DFT results

the reaction MoO2Br2* + Al* → MoO2Br* + AlBr* on Mo(321) | harmonic transition-state theory on rev-vdW-DF2 (remark: this method missed its lab check on barriers; the barrier may be too low, as DFT didn't follow the whole path) | log10 of the forward reaction rate per site in s⁻¹ at unit coverages and 200 °C: 6.0 | log10 of the forward reaction rate per site in s⁻¹ at unit coverages and 300 °C: 7.2 | log10 of the forward reaction rate per site in s⁻¹ at unit coverages and 400 °C: 8.1 | log10 of the site-normalized backward rate constant in s⁻¹ at unit coverages, 300 °C: 5.5
dehydrogenation of H2O* to OH* by adsorbed N,N'-dimethylacetamidinate to form the adsorbed amidine on Ru(0001), HMe-amd: N,N'-dimethylacetamidine, Me-amd: N,N'-dimethylacetamidinate | harmonic transition-state theory on rev-vdW-DF2 (remark: this method missed its lab check on barriers) | log10 of the forward reaction rate per site in s⁻¹ at unit coverages and 200 °C: 9.6 | log10 of the forward reaction rate per site in s⁻¹ at unit coverages and 300 °C: 9.8 | log10 of the forward reaction rate per site in s⁻¹ at unit coverages and 400 °C: 9.8 | log10 of the site-normalized backward rate constant in s⁻¹ at unit coverages, 300 °C: 10.7